the rhombohedral CdPbSeTe(11-20) surface (R3m, #160) (4.4 Å slab) was studied in LDA, where its electron affinity equals 3.41 eV.
The (11-20) surface of ScGaO3 (R3c) (7.7 Å film) was studied in r²SCAN, where its electron affinity equals 3.55 eV.
the tetragonal Ga3AsSb2(100) surface (I-4m2, #119) (4.2 Å slab) was studied in SCAN, where its electron affinity equals 4.07 eV.
A (100) film of HfTiO4 (about 12 Å thick (on the ordered crystal's own axes), with Se for the outermost O) was studied in r²SCAN, where its electron affinity equals 4.71 eV.